ordered LiCNTe$_{0.5}$Se$_{0.5}$ (space group P3m1, no. 156); HSE06; theoretical E$_{g}$: 4.07 eV
TaGe$_{2}$ (space group Pnma, no. 62), at the lattice parameters of MoGe$_{2}$; PBEsol; compression modulus: 213 GPa
Hf2Ga3 (space group Cmcm); r2SCAN+rVV10; density of states within about 0.2 eV of the Fermi energy: 0.369 states/eV per atom
PuRh$_{2}$Si$_{2}$ (space group I4/mmm, no. 139), (100)-plane biaxial strain: +3%, cell clamped out of plane; PBEsol (remark: not the ground state); nearest-neighbor distance averaged over all atoms: 2.542 angstrom; shortest center-to-vertex distance in the Si coordination polyhedron: 2.393 angstrom; maximum first-shell Si–neighbour separation r$_{max}$: 2.569 angstrom
ordered MnTa$_{0.5}$Nb$_{0.5}$O$_{4}$ (space group P2, no. 3); r²SCAN; largest single-site spin moment (m$_{max}$): 3.690 μ_B; median energy of optical excitations: 4.674 eV
Ge7S5Se2 (space group R-3m), at 4 GPa; r²SCAN; unit-cell edge length a: 3.790 angstrom; c: 64.91 angstrom; ρ$_{calc}$: 5.100 g/cc; nearest-neighbor distance averaged over all atoms: 2.673 angstrom; average Ge-site bond length (6 nearest neighbors): 2.679 angstrom
AlNi$_{5}$ (space group Cmmm, no. 65); SevenNet-0 (machine-learned potential); enthalpy of formation: -0.29 eV atom⁻¹
Mg$_{2}$MnIBr$_{5}$ (space group Cm, no. 8), AFM stacking of FM (110) layers; HSE06; largest single-site spin moment (m$_{max}$): 4.554 μ_B